Simulation summary

According to r²SCAN, Y2PtSn (space group I4_1md) (NM calculation) has a formation energy per atom of -1.06 eV/atom.

At the r²SCAN level, Lu2AgRuO6 (space group Pnnm) shows a formation energy per atom of -2.34 eV/atom.

According to r²SCAN+rVV10, double perovskite Ba2YBiO6 has a formation energy per atom of -2.74 eV/atom.

According to r²SCAN, UV4P2 (space group P4_2/mnm) has a formation energy per atom of -0.78 eV/atom.

According to r²SCAN, Rh3PdHg4Tl2 (space group I4/mcm) has a formation energy per atom of -0.04 eV/atom.

According to r²SCAN, Y4Rh7Ge6 (space group C2/m) has a formation energy per atom of -0.94 eV/atom.

According to r²SCAN, LaGdRu6C2 (space group Fm-3m) has a formation energy per atom of -0.10 eV/atom.

At the r²SCAN+rVV10 level, Mn2SbO6 (space group P4_2/mnm) shows a formation energy per atom of -1.93 eV/atom.

At the r²SCAN+rVV10 level, MgCd(BF4)F3 (space group P-3) shows a formation energy per atom of -3.13 eV/atom.

At the r²SCAN+rVV10 level, Bi2Te3 (space group P63/mmc) (no spin) shows a formation energy per atom of -0.25 eV/atom. In experiments on Bi2Te3 (R-3m), the formation enthalpy is -77.4 kJ/mol, or -0.16 eV/atom (298 K).

At the GGA-PBE level, VMo3N4 (space group P6_3mc) shows a formation energy per atom of -0.55 eV/atom.

According to GGA-PBE, thallium gallium diselenide (space group I4/mcm) has a formation energy per atom of -0.57 eV/atom.

According to r²SCAN+U+rVV10, CuTiCl6 (space group P-42_1m) has a formation energy per atom of -1.28 eV/atom.

At the r²SCAN+rVV10 level, CsAgCd3Te4 (space group C222) shows a formation energy per atom of -0.59 eV/atom.

At the r²SCAN+U level, K2NiPdF6 (space group I4/m) shows a formation energy per atom of -2.40 eV/atom.

According to r²SCAN+rVV10, Rb2TiNbSe6 (space group Cm) has a formation energy per atom of -1.17 eV/atom.

At the r²SCAN level, ZrBeSi (space group P63/mmc) shows a formation energy per atom of -0.79 eV/atom.

At the r²SCAN+D3 level, yttrium oxybromide (space group Pmmn) shows a formation energy per atom of -3.18 eV/atom.

According to HSEsol, ordered Sr0.5Ca0.5PSe3 (space group R3) has a formation energy per atom of -1.01 eV/atom.

At the r²SCAN level, Cs2RbAu3 (space group Immm) shows a formation energy per atom of -0.32 eV/atom.

At the GGA-PBE level, CoNi2Be5 (space group P4/mmm) shows a formation energy per atom of -0.35 eV/atom.

At the r²SCAN level, Zn2P2Se6 (space group R-3) shows a formation energy per atom of -0.39 eV/atom.

At the r²SCAN level, KScTe2 (space group R-3m) shows a formation energy per atom of -1.49 eV/atom.

According to HSE06, NaCaBN2 (space group Cmcm) has a formation energy per atom of -0.93 eV/atom.